Within HSE06, P_Se in free-standing monolayer GaSe (remark: not checked against measurements) is found to have a formation energy when neutral (from black P and solid Se) of 1.86 eV. A free-standing 0.83 nm thick (111) film of copper (Fm-3m) (4 atomic layers) was studied in r2SCAN (remark: this method missed its lab check on elements' work functions), where its work function equals 4.82 eV. An O atom (bonded to 2 Si at 1.59 to 1.60 Å with an angle of 168°; 1.5 Å from the defect's centre; 0.3 Å into the amorphous SiO2 from the interface) at a regular Si-Si bond with added H and Cl (charge 0; 1.0 Å into the Si from the interface) in a stack of SiO2 on Si(001) (model 2) was studied in HSE06 (remark: one small model of the interface), where its intrinsic-atomic-orbital (IAO) charge of O (ground state) equals -0.91 e. Within r2SCAN, tungsten silicide (I4/mmm) (C11b structure, in hydrostatic tension) is found to have a volume change (at 0.8% mean linear strain) of 2.4 %, a volume change (at 2% mean linear strain) of 6.1 %, a volume change (at 4% mean linear strain) of 12.5 %, a volume change (at 6% mean linear strain) of 19.1 % and a volume change (at 8% mean linear strain) of 26.0 %. Within r2SCAN+rVV10 with HSE06 band edges, the point defect Ga_Hf in 1T-hafnium(IV) sulfide (P-3m1) (in the growth that favours it most, with chemical potentials relative to the elements of -1.81 eV for Ga and -5.1 eV for Hf) (remark: not checked against measurements) is found to have a formation energy with Fermi level at valence band top (charge +1) of 1.70 eV, a formation energy with Fermi level at valence band top (charge -1) of 2.03 eV and a formation energy with Fermi level in mid gap of 1.10 eV. An O atom (neighbours Zn at 1.95 Å (which has 4 O), Zn at 2.14 Å (4 O), In at 2.16 Å (5 O), In at 2.25 Å (5 O); 2.63 Å from the defect) at an O vacancy (charge 0; the missing O was bonded to 1 In and 3 Zn; nearest metals In at 1.7 Å, Zn at 2.0 Å, Zn at 2.3 Å, Zn at 2.5 Å and Zn at 3.4 Å) in amorphous In-Ga-Zn oxide (In:Ga:Zn = 3:1:2) was studied in r2SCAN ΔSCF (remark: not checked against measurements; a learned potential made the glass; it may ionize in a larger cell), where its core-level O 1s binding-energy shift (relative to its element's mean in the defect-free film) equals -0.16 eV. the gas-phase reaction Si(iPr)F3 → SiHF3 + propene was studied in transition-state theory on PBE0-D3(BJ) (remark: not checked against measurements), where its log10 of the high-pressure rate constant in s⁻¹ (200 °C) equals -24.5, its log10 of the high-pressure rate constant in s⁻¹ (300 °C) equals -18.0 and its log10 of the high-pressure rate constant in s⁻¹ (400 °C) equals -13.3. The reaction Si2H6(g) → SiH3* + SiH3* (dissociative adsorption; SiH3 goes to the Si atom and SiH3 to the Ge atom) at the two atoms of one dimer (bare Si and bare Ge) on Si0.5Ge0.5(001)-(2×1) with H background coverage around the reaction site, fully strained to Si (−2.0%) (2.36 nm² cell) was studied in rev-vdW-DF2//r2SCAN+rVV10 (remark: r2SCAN+rVV10 missed its lab check on barriers; one random arrangement of the alloy), where its activation barrier (from the adsorbed state) equals 0.80 eV, its transition-state energy (relative to the separated reactants) equals 0.29 eV, its reverse barrier equals 2.33 eV and its overall barrier (largest rise from any state to a later one) equals 0.80 eV. Within r2SCAN + Boltzmann transport, Mo(411) (bcc, clean flat surface) (primitive surface cell) (remark: this method missed its lab check) is found to have a diffuseness 1 - p of electron scattering (share of drift momentum lost, 0 if specular) of 0.573, an added resistivity times thickness per surface of a thick film (averaged over current directions) of 7.10 μΩ cm nm, an added resistivity times thickness per surface of a thick film (current along [01-1]) of 8.17 μΩ cm nm, an added resistivity times thickness per surface of a thick film (current along [1-2-2]) of 6.02 μΩ cm nm, a diffuseness 1 - p of electron scattering (share of drift momentum lost, 0 if specular) (before relaxation) of 0.543 and an added resistivity times thickness per surface of a thick film (if it were fully diffuse) of 12.39 μΩ cm nm. the aqueous equilibrium [HfF(H2O)7]³⁺ + F⁻ ⇌ [HfF2(H2O)6]²⁺ + H2O was studied in ωB97M-V/SMD//B3LYP-D4 with no outer waters (remark: this method missed its lab check; the method's mean absolute error on like measurements is 8.1 log units), where its log10 of the binding constant at 25 °C equals 27.0 and its standard Gibbs energy of reaction at 25 °C equals -154.4 kJ/mol. Within r2SCAN, an O atom (bonded to 2 In and 2 Zn; 3.22 Å from the defect) at an O vacancy holding one H (charge -1; as H on metal; the missing O was bonded to 1 Ga and 2 Zn; nearest metals Zn at 2.0 Å, Zn at 2.0 Å, Ga at 2.1 Å, In at 2.6 Å and Ga at 3.3 Å) in amorphous oxide with a metal composition of In:Ga:Zn = 5:1:3 (remark: not checked against measurements; a learned potential made the glass; metals trap two of the electrons, and in HSE06 such forms are almost never as stable as charge +1; without the cell's charged background, about 0.2 eV higher per unit of positive charge; with the core hole its sign may differ) is found to have an initial-state O 1s binding-energy shift (relative to its element's mean in the defect-free film) of 0.08 eV and an initial-state O 1s binding-energy shift (relative to the same atom without the defect) of 0.08 eV. Within r2SCAN+rVV10, wurtzite GaN with La on 33.3% of the cation sites ((0001) film at +3% biaxial strain, one quasi-random Ga32La16N48 cell, single domain) (remark: this method missed its lab check) is found to have a piezoelectric constant d33,f of a clamped film (along its normal) of 5.78 pm/V. SiO2 (amorphous, OH-terminated, rearranged) with Cl substituted for OH at an areal density of 0.7 nm⁻² (1.45 nm² cell) was studied in r2SCAN+rVV10 (remark: from a provisional projection; one patch of a glass that a learned potential made), where its mean Cl-Si ICOHP (added Cl bonded to 1 Si) equals -8.36 eV and its mean Cl-Si bond order ICOBI (added Cl bonded to 1 Si) equals 0.92. The reaction Hf(MeCp)2Me(OMe) → C14H19HfO* + H* (by C-H scission; Hf(MeCp)2Me(OMe) = methoxo(methyl)bis(methylcyclopentadienyl)hafnium) at a full inhibitor layer of trimethoxy(propyl)silane (bound by Si(nPr)(OMe)3 → SiC6H15O3* + ½ H2; 1.9 per nm²) on Ru(0001) (clean surface) (1.57 nm² cell) was studied in optB88-vdW//r2SCAN+rVV10 (remark: not checked against measurements; a product has no bond to the surface, and might desorb), where its reaction energy (from the separated reactants to the adsorbed products) equals 0.39 eV. the gas-phase ligand-exchange reaction AlF3 + AlI3 → AlF2I + AlFI2 was studied in ωB97X-D3(BJ), where its Al-F distance (reacting bond in the first reactant) equals 1.64 Å, its Al-F Mayer bond order (reacting bond in the first reactant) equals 1.15, its Hirshfeld charge on the Al in the first reactant equals 0.86 e, its Al-I distance (reacting bond in the second reactant) equals 2.43 Å, its Al-I Mayer bond order (reacting bond in the second reactant) equals 1.29 and its Hirshfeld charge on the Al in the second reactant equals 0.35 e. Within ωB97M(2)//PBE0-D3(BJ), the gas-phase reaction SnMe3(NHEt) → SnHMe3 + HN=CHMe (remark: not checked against measurements) is found to have an activation enthalpy at 298 K (one step) of 245.6 kJ/mol. Within HSE06 ΔSCF on r2SCAN+rVV10 geometries, a C atom (in C2H5Zn; bonded to 3 H and C) of the adsorbed product of the step N-H* + ZnEt2 → N-ZnEt* + C2H6 on β-Si3N4(0001) (6.0 NH2/nm², 6.0 NH/nm²) (coverage 0.67 per nm²) (remark: not checked against measurements; the product may have lower forms) is found to have a core-level C 1s binding-energy shift (relative to C bonded to 3 H and C in gaseous ZnEt2) of -1.62 eV. the dissociation of adsorbed Al(N(CH3)2)(Me-amd) into Al(N(CH3)2)* and Me-amd* on Al/Ir-terminated IrAl(110) (Me-amd: N,N'-dimethylacetamidinate) was studied in r2SCAN+rVV10//rev-vdW-DF2 (remark: this method puts whole depositions too far uphill), where its reaction energy (each species adsorbed separately) equals 0.30 eV. Within PBEsol ΔSCF on r2SCAN+rVV10 geometries, an F atom (bonded to Al and Ru of the surface) of reacted SF4 (split into FS (on Ru), F (on Al) and 2 × F (on Al and Ru)) on bare RuAl(110) (coverage 1.00 per nm²) (remark: not checked against measurements; other products may be lower) is found to have a core-level F 1s binding-energy shift (relative to F bonded to S in gaseous SF4, the mean over its unlike such atoms, after adding the adsorbate-free surface's work function) of -4.86 eV. Within HSE06, the point defect N_O in hafnium zirconate (P2_1) (an ordered alloy, on the 2a site with 2 Zr + 1 Hf + 1 O neighbours at a mean 2.21 Å) (remark: a charge may not be stable; the host's gap may be too narrow; not checked against measurements) is found to have a transition level above valence band (+3/+2) of 1.71 eV, a transition level below conduction band (+3/+2) of 4.03 eV, a transition level above valence band (+2/+1) of 1.75 eV, a transition level below conduction band (+2/+1) of 3.99 eV, a transition level above valence band (+1/0) of 1.92 eV and a transition level below conduction band (+1/0) of 3.83 eV. Within CCSD(T)//ωB97X-D3(BJ), the gas-phase dissociation GaMe(NCO) → Ga(NCO) + CH3 (remark: not checked against measurements) is found to have a bond dissociation energy at 0 K of 0.89 eV. interstitial H in amorphous InGaZnO4 (cooled at 270 K/ps) (mean over samples) was studied in HSE06 (relaxed in HSE06) (remark: a learned potential made the glass; the activation energy is too high, to judge by measurements), where its long-range migration barrier from the deepest site (charge +1) equals 1.39 eV. atomic O adsorbed on Si-terminated RhSi(011) (MnP structure type, axes b < a < c) (1.58 nm² cell) was studied in RPBE//rev-vdW-DF2 (remark: not checked against measurements; the surface itself rearranges; lies above a mixture of thinner and denser layers in rev-vdW-DF2; may be far too high, as forms that rebuild the surface were set aside), where its mean formation energy per adsorbate (13.3 per nm², against O2(g)) equals -1.99 eV. Within rev-vdW-DF2 on r2SCAN+rVV10 geometries, one CH4 molecule in hydrogenated amorphous silicon carbonitride (a-SiCN:H, 39 at.% H, Si36N22C28H54 cell) (at one cell's lowest site, centred 2.17 Å from the nearest atom of the undisturbed glass, closest contact H to H 2.11 Å) (remark: not checked against measurements; the glass is a bond-switching model) is found to have a solution energy (from the free gas, negative if bound) of -0.18 eV.